Formula	Symmetry	System	Functional	Remark	Result
IrPdGe	P4/nmm	-1% biaxial strain in the (100) plane	PET-OMAD-S (machine-learned potential)	-	strain energy E_s 2.455 meV/atom; mean in-plane stress (negative in compression) -2.542 GPa
ε-Au3In	-	(001) in-plane biaxial strain of +2.25%	r2SCAN	doubtful	strain energy E_s 5.964 meV/atom
tetrabasic lead sulfate (Pb5SO8)	-	(001) in-plane biaxial strain of +1%	r2SCAN	-	strain energy E_s 0.523 meV/atom; mean in-plane stress (negative in compression) 0.560 GPa
BaCaGeS4	P21/m	-3% uniaxial strain along [100], other dimensions held	PET-OMat-S (machine-learned potential)	-	strain energy E_s 4.872 meV/atom; uniaxial tensile stress (negative in compression) -2.041 GPa
B2 NiMn	-	uniaxially strained by +1% along [001]	MEAM (force field)	-	strain energy E_s -0.515 meV/atom; uniaxial tensile stress (negative in compression) -1.498 GPa
tetragonal Ga8P7Sb	I-42m	+1.6% (001) biaxial strain, out-of-plane dimension fixed	PET-OMAD-S (machine-learned potential)	-	strain energy E_s 5.436 meV/atom; mean in-plane stress (negative in compression) 2.500 GPa
monoclinic La4NiPt3Sn2	Cm	(010) in-plane biaxial strain of +1%	SevenNet-l3i5 (machine-learned potential)	doubtful: it relaxed to a cell whose proportions differ from the given one's by over 8%	strain energy E_s 1.267 meV/atom; mean in-plane stress (negative in compression) 0.835 GPa
Nb3W4Mo	P4/mmm	-2% uniaxial strain along [110]	PET-OMat-S (machine-learned potential)	-	strain energy E_s 4.280 meV/atom; uniaxial tensile stress (negative in compression) -4.103 GPa
tetragonal Ti5Co4Al	P4/mmm	(110) in-plane biaxial strain of -3%	EAM (force field)	doubtful: it relaxed to a cell whose proportions differ from the given one's by over 8%	strain energy E_s 15.73 meV/atom; mean in-plane stress (negative in compression) -6.044 GPa
monoclinic C4H9N	P21/c	[100]–[010] shear strain: +6.75%	r2SCAN+D3(BJ)	-	strain energy E_s 0.679 meV/atom; tangential stress 0.395 GPa
triclinic Pt7Ni4	P-1	(010) in-plane biaxial strain of -2%	MEAM (force field)	-	strain energy E_s 10.40 meV/atom; mean in-plane stress (negative in compression) -6.210 GPa
orthorhombic Sr3SiO	Imma	(100) in-plane biaxial strain of +1%	PBEsol	-	strain energy E_s 1.727 meV/atom; mean in-plane stress (negative in compression) 1.136 GPa
orthorhombic HfTi3Si4	Pmmm	uniaxial strain ∥ [100]: -3%, transverse dimensions constant	PET-MAD-S 1.6 (machine-learned potential)	-	strain energy E_s 10.27 meV/atom; uniaxial tensile stress (negative in compression) -7.489 GPa
monoclinic SnPb7Se4Te4	Pm	(010) in-plane biaxial strain of -0.8%	GFN1-xTB (tight binding)	-	strain energy E_s 1.702 meV/atom; mean in-plane stress (negative in compression) -1.263 GPa
orthorhombic SnGe4Se5	Immm	uniaxially strained by -2% along [001]	PBEsol	-	strain energy E_s 2.541 meV/atom; uniaxial tensile stress (negative in compression) -1.746 GPa
orthorhombic RuGa2	Fddd	+1% (001) biaxial strain, out-of-plane dimension fixed	PBEsol	-	strain energy E_s 2.809 meV/atom; mean in-plane stress (negative in compression) 3.652 GPa